| formula | symmetry | theory | cell volume per atom [Å³/atom] |
|---|---|---|---|
| Cu9Au2Ga | No. 164 | optPBE-vdW | 14 |
| TaRuRhAl | I-4m2 | r²SCAN+SOC | 15 |